Simulation summary

Formula & Space group & Method & Result \\
\hline
Mg2CrRh9 & P4/mmm & DFT (r2SCAN) & electronic density of states at the Fermi level N(E_F) 0.91 per eV per atom \\
orthorhombic CuVS3 & Pnma, no. 62 & r²SCAN shifted to the HSE06 gap & refractive index along the a axis at 589 nm 3.35; n_b(589 nm) 3.26; n_c(589 nm) 4.37 \\
orthorhombic Ca3NiSi2 & Pnma, no. 62 & DFT (r2SCAN) & resistivity–mean free path product along the worst axis 106 ×10⁻¹⁶ Ω m² \\
Co4Ni4Rh & I4/mmm & DFT (r2SCAN) & Bader partial charge averaged over Co sites 0.19 e; Bader partial charge averaged over Ni sites -0.08 e; Bader partial charge averaged over Rh sites -0.44 e \\
tetragonal Ir2AlB2 & I4/mmm, no. 139 & DFT (r2SCAN) & CIELAB lightness L* 63; a* value 5; b* (CIELAB color) -10; C*_ab 11 \\
monoclinic Rb6I3Br2Cl & C2/m, no. 12 & r²SCAN+rVV10 & hole effective mass along [010] 2.5 mₑ; hole mass 22° off [101] 3.3 mₑ; hole mass 19° off [10−1] 28 mₑ \\
monoclinic MnPS3 & C2/m, no. 12 & r²SCAN+rVV10 & Bader partial charge averaged over Mn sites 1.26 e; Bader partial charge averaged over P sites 1.29 e; Bader partial charge averaged over S sites -0.85 e \\
Cu5Au4Zn2 & P2/m & DFT (r2SCAN) & mean imaginary part of the interband dielectric function from 800 to 2500 nm 43 \\